aqueous reaction SiF$_{3}$(Si(GeH$_{3}$)$_{2}$(SiH$_{3}$)) + H$_{2}$O$_{2}$ → SiF$_{3}$(OSi(GeH$_{3}$)$_{2}$(SiH$_{3}$)) + H$_{2}$O, in pure water, 1 M undissociated molecules, continuum solvation only by ωB97M-V/SMD//B3LYP-D4 (remark: checked against only a few measurements) -> Gibbs energy of reaction at 25 °C -499.6 kJ/mol, electronic energy of reaction -513.7 kJ/mol
amorphous In-Ga-O with In:Ga = 3:1, In atom (bonded to 6 O; 3.87 Å from the defect) at an O vacancy holding two H (charge 0; as two H on metals; the missing O was bonded to 3 In and 1 Ga; nearest metals Ga at 2.1 Å, In at 2.2 Å, In at 2.2 Å, In at 2.3 Å and In at 3.6 Å) by LAK on r2SCAN geometries (remark: such values missed their lab check, which had only other elements; a learned potential made the glass) -> quadrupole coupling C_Q of ¹¹⁵In 89 MHz
α-cristobalite SiO2(101) with 4.9 single silanols per nm², etch step (*CH2)SiF3 + HF(g) → *CH3 + SiF4(g) (HF breaking the last Si-C back bond), 1.63 nm² cell by rev-vdW-DF2//r2SCAN+rVV10 (remark: r2SCAN+rVV10 missed its lab check on barriers) -> activation barrier (from the adsorbed state) 1.85 eV, transition-state energy (relative to the separated reactants) 1.28 eV, reverse barrier (from the adsorbed products) 2.44 eV
monoclinic HfO2 in P21/c, Ca on Hf's site next to Ta on Hf's site, charge -2, spin 1/2, about C1 symmetry, nucleus: O with 1 Hf at 1.98 Å, 1 Ta at 1.99 Å and 1 Ca at 2.33 Å, 1.99 Å from the atom with the most spin by r2SCAN on HSE06 geometries (remark: the sign means little, as η is near 1) -> quadrupole coupling eQVzz/h of ¹⁷O -1.75 MHz
polar orthorhombic ZrO$_{2}$ (space group Pca2_1) with 6.25% of the cations replaced by Sc and 3.12% of the anions replaced by Cl, 0 GPa, one Zr$_{30}$Sc$_{2}$O$_{62}$Cl$_{2}$ quasirandom supercell, spatially uniform +P to −P switching, tetragonal pathway by HSE06 on r2SCAN+rVV10 geometries -> computed band gap (at the transition state) 5.4 eV
wurtzite AlN in P63mc, Sc on Al's site next to a vacancy of N, charge -1, spin 1, about Cs symmetry, nucleus: N with 4 Al at 1.90 to 1.93 Å, 2.95 Å from the atom with the most spin by HSE06 -> net p spin on the atom (in its PAW sphere) 0.030 electrons
diamond cubic Si in Fd-3m, Mn on Si's site, charge +1, 2 unpaired electrons, no free-carrier scattering by r2SCAN + T-matrix and Boltzmann transport (remark: this method missed its lab check on dopants that give free carriers; leaves out scattering by the defect's spin or reorientation) -> lattice thermal conductivity at 300 K (1e17 defects/cm³) 164 W/(m K), lattice thermal conductivity at 300 K (1e18 defects/cm³) 160 W/(m K), lattice thermal conductivity at 300 K (1e19 defects/cm³) 136 W/(m K), lattice thermal conductivity at 300 K (1e20 defects/cm³) 76.2 W/(m K)
In$_{2}$O$_{3}$ in the amorphous phase, O atom (bonded to 4 In at 2.07 to 2.60 Å), sample 5, generated by quenching, no defect introduced by HSE06 on r2SCAN geometries (remark: such values missed their lab check; a learned potential made the glass) -> quadrupole coupling C_Q of ¹⁷O -2.42 MHz